{"formula": "NiCu15", "sg": "P-6m2, #187", "xc": "HSE06", "density of states within about 0.4 eV of the Fermi level [states/eV per atom]": 0.244}
{"formula": "CsCrP2S7", "sg": "C2, #5", "case": "arsenic substituting for sulfur (site 1 of 4), 1-in-28 replacement", "xc": "MACE-MPA-0 (machine-learned potential)", "substitution energy [eV]": 0.84}
{"formula": "Nb3V3GeSi2", "sg": "P-62m", "xc": "optPBE-vdW", "net magnetic moment [μB/atom]": 0.33}
{"formula": "InGa3N3As (010)", "sg": "Cm, #8", "case": "5.2 Å thick film", "xc": "optB88-vdW", "calculated smallest direct gap [eV]": 0.551}
{"formula": "CeNiB4", "sg": "I4/mmm, #139", "case": "neutral cerium vacancy defect (20-fold site), 24-atom cell, chemical potentials of the pure elements", "xc": "r2SCAN+rVV10", "formation energy [eV]": 6.14}
{"formula": "TiIr2Ga (100)", "sg": "I4/mmm, #139", "case": "4.1 Å thick film", "xc": "optPBE-vdW", "work function [eV]": 4.35}
{"formula": "Al5P2AsSb2", "sg": "Imm2, #44", "xc": "r²SCAN", "hole mass (harmonic mean over directions) [m_e]": 0.322}
{"formula": "KAgInCl6 (100)", "sg": "C2, #5", "case": "3.5 Å thick film", "xc": "r2SCAN+SOC", "density of states within about 0.2 eV of the Fermi level [states/eV per atom]": 0.217}